Formula & Space group & Case & Theory & Remark & Result & measured \\
\hline
fluorite-type nickel disilicide & - & under 1.5 GPa & DFT-r2SCAN & without LO-TO splitting & highest zone-center phonon frequency 339 cm-1 & - \\
ZrSnSe₄ & P2/m, No. 10 & (100) biaxial strain, ε = -1.5% & PBE+D3(BJ) & - & energy relative to the unstrained cell 3.747 meV/atom; mean in-plane stress, positive in tension -1.582 GPa & - \\
In₂GaBN₄ & Pm, No. 6 & - & SevenNet-0 (machine-learned potential) & - & volume 12 Å³/atom & - \\
Ti₂Pt₂SiGe & P-4m2, No. 115 & -3.6% axial strain in the [100] direction & AM05 & - & lowest optical phonon at the zone centre (negative if imaginary) 112.1 cm⁻¹ & - \\
ordered Sc₀.₅Ga₀.₅N & P3m1, No. 156 & - & DFT-PBEsol & - & mean electron effective mass 0.26 m_e & - \\
Pb₂ZnSe₃ & I4/mmm, No. 139 & - & optB88-vdW & - & formation energy -0.5 eV/atom & - \\
Ba₂ZrSnO₆ & P4/mmm, No. 123 & - & DFT-PBEsol & - & volume 14 Å³/atom & - \\
Mg₂Pt & P6₂22, No. 180 & (10-10) biaxial strain, ε = +1% & DFT-PBEsol & - & density of states within about 0.4 eV of the Fermi level 0.354 states/eV per atom; energy relative to the unstrained cell 1.810 meV/atom; mean in-plane stress, positive in tension 1.552 GPa & - \\
CdZnSe2 & P-4m2 & - & PET-OMAD-S (machine-learned potential) & - & elastic constant C44 29.15 GPa; Poisson's ratio (Hill average) 0.332; longitudinal speed of sound in a polycrystal 3.898 km/s; transverse speed of sound in a polycrystal 1.956 km/s; elastic Debye temperature 223.0 K & - \\
In₅Ga₂NAs₆ & R3m, No. 160 & - & PET-OMAD-S (machine-learned potential) & - & formation energy -0.1 eV/atom & - \\
Hf₄C₃N & Pm-3m, No. 221 & - & PET-OMat-S (machine-learned potential) & - & formation energy -1.3 eV/atom & - \\
TaHfN2 & P4/mmm & - & WC & doubtful & density of states within about 0.2 eV of the Fermi level 0.357 states/eV per atom & - \\
NiPt & R-3m, No. 166 & in the IrPt lattice & DFT-PBE & - & computed band gap 0.0 eV & unstrained Pt0.5Ni0.5 (alloy, disordered fcc, Fm-3m): band gap = 0 eV (a metal, no gap) \\
Mg3Zn2S5 & C2/m & - & DFT-PBEsol & - & volume 17 Å³/atom & - \\
rutile titania & - & (001) biaxial strain, ε = -0.75% & GFN1-xTB (tight binding) & - & lowest optical phonon at the zone centre (negative if imaginary) -178.7 cm⁻¹ & - \\
MnSnTa₂O₈ & C2/m, No. 12 & (100) biaxial strain, ε = +1.6% & DFT-PBEsol & - & net magnetic moment 0.4 μB/atom & - \\
Zn₄SeO₇ & F-43m, No. 216 & - & DFT-PBEsol & doubtful: it includes the strain energy of another functional's geometry & formation energy -1.0 eV/atom & - \\
ordered AlP₀.₅As₀.₅ & R3m, No. 160 & (0001) biaxial strain, ε = -1% & DFT (LDA) & - & hole mass (harmonic mean over directions) 0.296 m_e & - \\
Ga4AlAs5 & I-4m2 & on the lattice of Ga4AlP5 & DFT-PBE & - & hole mass (harmonic mean over directions) 0.163 m_e & - \\
MnPtTe₂ & P-3m1, No. 164 & - & PET-OMat-S (machine-learned potential) & - & bulk modulus 80 GPa & - \\
Sr₂HfTiO₆ & Amm2, No. 38 & - & DFT-r2SCAN & doubtful & shortest distance from Ti to its first shell of neighbours 1.856 Å & - \\
TlGa₃AlP₅ & R3m, No. 160 & - & PBEsol0 & - & computed smallest direct gap 1.954 eV & - \\
CSi₇ & Amm2, No. 38 & under 1.5 GPa & DFT (LDA) & - & density of states within about 0.2 eV of the Fermi level 0.090 states/eV per atom & - \\
Co₂NiSi₆ & Immm, No. 71 & under 20 GPa & DFT-PBE & - & density of states within about 0.2 eV of the Fermi level 0.194 states/eV per atom & - \\